{"formula": "K3AlS3", "sg": "C2/m", "xc": "r2SCAN+rVV10 shifted to the HSE06 gap", "n∞": 1.84, "optical permittivity ε_opt": 3.39, "real refractive index (589 nm)": 1.89, "optical anisotropy Δn in the long-wavelength limit": 0.033, "589 nm birefringence": 0.037, "reciprocal dispersive power": 24}
{"formula": "K3Bi2InS6", "sg": "C2/m, #12", "xc": "r2SCAN shifted to the HSE06 gap + SOC", "n∞": 2.68, "optical permittivity ε_opt": 7.20, "real refractive index (589 nm)": 3.11, "optical anisotropy Δn in the long-wavelength limit": 0.272, "589 nm birefringence": 0.465, "direct absorption onset at α = 1 μm⁻¹ [eV]": 2.32}